Simulation summary

At the r2SCAN, by a search for non-collinear orders level, hexagonal gadolinium indate [No. 185] shows a net magnetic moment (non-collinear calculation) of 2.33 μB per formula unit.

At the r2SCAN, by a search for non-collinear orders level, CaFeO3 [Pnma] shows a net magnetic moment (non-collinear calculation) of 3.89 μB per formula unit.

According to r2SCAN, by a search for non-collinear orders, orthorhombic Mn2Ir [No. 63] has a net magnetic moment (non-collinear calculation) of 0.00 μB per formula unit.

At the r2SCAN+U, by a search for non-collinear orders level, rhombohedral RbNiAsO4 [No. 148] shows a net magnetic moment (non-collinear calculation) of 0.00 μB per formula unit.

At the r2SCAN, by a search for non-collinear orders level, Cu3Nb2O8 [P-1] shows a net magnetic moment (non-collinear calculation) of 0.00 μB per formula unit.